compound & symmetry & system & theory & distance between the Mo-Si neighbours that the load stretches most (at 0% biaxial strain) [Å] & distance between the Mo-Si neighbours that the load stretches most (at 0.8% biaxial strain) [Å] & distance between the Mo-Si neighbours that the load stretches most (at 2% biaxial strain) [Å] & distance between the Mo-Si neighbours that the load stretches most (at 4% biaxial strain) [Å] & distance between the Mo-Si neighbours that the load stretches most (at 6% biaxial strain) [Å] & distance between the Mo-Si neighbours that the load stretches most (at 8% biaxial strain) [Å] \\
\hline
MoSi2 & I4/mmm & C11b structure, equibiaxial tension in the (100) plane, out-of-plane stress relaxed & DFT (r2SCAN) & 2.621 & 2.644 & 2.679 & 2.740 & 2.805 & 2.872 \\